Simulation summary

When manganese fluoride (MnF3) [P-1] is calculated with r2SCAN+U, the m* of holes at 2° from the c-axis is 0.80 m_0, the hole effective mass at 4° from [1−10] is 1.8 m_0 and the hole effective mass at 2° from [110] is 3.1 m_0.
When BaAg4As3 [P4/mmm] is calculated with r2SCAN, the λ at the reflectance dip is 660 nm and the reflectivity at the bottom of the spectral dip is 31 %.
When LaZnIn2 intermetallic [Cmcm] is calculated with r2SCAN, the real permittivity ε′ at 633 nm is 0.26 and the Im(ε) at 633 nm is 28.
We ran r2SCAN on YAl intermetallic [Cmcm] and found that its ε″ (interband, 3 eV) is 7.7 and its ε″ (interband, 5 eV) is 10.
When La5Rh2Pt2 intermetallic [Cmce] is calculated with r2SCAN, the n(La 5d) per atom summed over filled states is 2.1, the occupied La 5d band centre relative to E_F is -2.42 eV, the n(La 4f) per atom summed over filled states is 0.2, the occupied La 4f band centre relative to E_F is -2.19 eV, the n(Rh 4d) per atom summed over filled states is 8.4 and the occupied Rh 4d band centre relative to E_F is -2.41 eV.
When Sr3MgAl intermetallic [Cmcm] is calculated with r2SCAN, the n(Al 3p) per atom summed over filled states is 3.4 and the occupied Al 3p band centre relative to E_F is -0.92 eV.
We ran r2SCAN+rVV10 on C8H22CeCl3O3 [P-1] and found that its electron effective mass m_n* (density of states) is 17 m_0, its N_c at 300 K is 1.8e+21 cm^-3, its splitting between the lowest CB and the next like-spin CB is 0.00 eV, its energy offset to the CBM of the other spin channel is 0.82 eV, its DOS effective mass m*_DOS (holes) is 13 m_0 and its effective density of states in the valence band at 300 K is 1.1e+21 cm^-3.
When iron gallium silicide (Fe12GaSi3) [R-3m] is calculated with r2SCAN (remark: elastically unstable), the stiffness coefficient c11 is 268 GPa, the stiffness coefficient c12 is 154 GPa, the stiffness coefficient c13 is 91.8 GPa, the stiffness coefficient c33 is 320 GPa, the stiffness coefficient c44 is 31.2 GPa and the stiffness coefficient c14 is 67.2 GPa.
When TlMnCrO6 [C2] is calculated with r2SCAN+U shifted to the HSE06 gap, the refractive index at 589 nm in a direction 18° from the a axis is 2.61, the refractive index n along [010] at λ = 589 nm is 2.73 and the n (λ = 589 nm, E at 19° to c) is 3.38.
When Bi2Sr3Te2S4 [R-3m] is calculated with r2SCAN shifted to the HSE06 gap + spin-orbit coupling, the refractive index extrapolated to infinite wavelength is 3.27, the ε_∞ is 10.7, the index of refraction at 589 nm is 3.54, the long-wavelength birefringence is 0.418, the Δn(589 nm) is 0.011 and the energy at which direct absorption first reaches 1 per micrometre is 0.70 eV.
We ran r2SCAN+U+rVV10 on thallium titanium bromide (TlTi2Br6) [C2/m] and found that its effective density of states in the valence band at 300 K is 2.3e+20 cm^-3, its separation of the two highest valence bands in the VBM spin channel is 0.40 eV and its depth of the opposite-spin valence-band top below the VBM is 1.57 eV.
When niobium selenide (Nb2Se9) [C2/c] is calculated with r2SCAN+rVV10, the mean atomic volume is 26 Å³ per atom.
When protactinium cobalt phosphide (PaCo3P) [I4mm] is calculated with r2SCAN, the mean ε2 over 800–2500 nm (interband only, no Drude term) is 41.
When CaSc3Zn4 intermetallic [P4/mmm] is calculated with r2SCAN, the real permittivity ε′ at 633 nm is 0.66 and the Im(ε) at 633 nm is 15.
When Rh2Zn3 intermetallic [P4/m] is calculated with r2SCAN, the mean atomic volume is 13 Å³ per atom.
When strontium nickel silicide (SrNi2Si) [Pmmn] is calculated with r2SCAN, the V_zz(Sr) is -10.1 ×10²¹ V/m², the asymmetry parameter of the electric field gradient at Sr is 0.09, the magnitude of the Sr quadrupole coupling constant is 74.5 MHz, the frequency of the uppermost Sr NQR line is 12.4 MHz, the V_zz(Ni) is 5.67 ×10²¹ V/m² and the asymmetry parameter of the electric field gradient at Ni is 0.28.